HSE06 predicts that Pb7Si (R3m) has an electronic DOS in a window of about ±0.2 eV centered on the Fermi energy of 0.225 states/eV per atom.

TM gives indium(III) phosphide (InP) (No. 87) an electronic DOS in a window of about ±0.2 eV centered on the Fermi energy of 0.412 states/eV per atom.

r2SCAN gives GaNi2Pd (No. 123) (-0.8% biaxial strain in the (110) plane) an electronic DOS in a window of about ±0.2 eV centered on the Fermi energy of 0.608 states/eV per atom, an average Fermi velocity of 3.168 10⁵ m/s, a spin polarisation near the Fermi level of -64.03 %, a maximum local spin moment of 0.474 μ_B, a ΔE vs. the undeformed cell of 1.720 meV/atom and a ⟨σ∥⟩ (tension positive) of -2.772 GPa.

r2SCAN+rVV10 gives AgPdSc2 (No. 123) an electronic DOS in a window of about ±0.2 eV centered on the Fermi energy of 0.741 states/eV per atom and an average Fermi velocity of 5.154 10⁵ m/s.

mBEEF gives MoNZr2 (No. 71) an electronic DOS in a window of about ±0.2 eV centered on the Fermi energy of 0.689 states/eV per atom and an average Fermi velocity of 3.110 10⁵ m/s.

BEEF-vdW gives MoPd2 (R-3m) an electronic DOS in a window of about ±0.2 eV centered on the Fermi energy of 1.091 states/eV per atom and an average Fermi velocity of 3.978 10⁵ m/s.

TM predicts that Fe7Pd2 (No. 162) has an electronic DOS in a window of about ±0.2 eV centered on the Fermi energy of 0.720 states/eV per atom, a spin polarisation near the Fermi level of -62.22 % and a maximum local spin moment of 2.756 μ_B.

HSE12s+SOC gives AuIn2Ti (No. 123) an electronic DOS in a window of about ±0.2 eV centered on the Fermi energy of 0.486 states/eV per atom and an average Fermi velocity of 5.089 10⁵ m/s.

PBEsol predicts that C2Ga2TaV3 (No. 156) has an electronic DOS in a window of about ±0.2 eV centered on the Fermi energy of 0.547 states/eV per atom, an isotropic shear modulus μ (Hill approximation) of 129.2 GPa, a VRH-averaged elastic modulus E of 316.9 GPa, a C11 of 354.3 GPa, a C12 of 90.67 GPa and a C13 of 133.0 GPa.

HSEsol predicts that C49 titanium disilicide has an electronic DOS in a window of about ±0.2 eV centered on the Fermi energy of 0.187 states/eV per atom.

PBEsol gives Li2BaMg2Ga2 (R-3m) an electronic DOS in a window of about ±0.2 eV centered on the Fermi energy of 0.693 states/eV per atom, an isotropic shear modulus μ (Hill approximation) of 17.61 GPa, a VRH-averaged elastic modulus E of 44.54 GPa, a C11 of 60.74 GPa, a C12 of 20.41 GPa and a C13 of 14.00 GPa.

SG4 predicts that Cu2In2Pt2TiZr (No. 115) has an electronic DOS in a window of about ±0.2 eV centered on the Fermi energy of 0.411 states/eV per atom.